Calculated properties

Sn interstitial in a-LaAlO3, for q = +3, averaged over cells with only the lowest-energy site of each counted | r2SCAN meta-GGA (remark: this method missed its lab check; a learned potential made the glass) | distance between Sn and the closest atom: 2.07 Å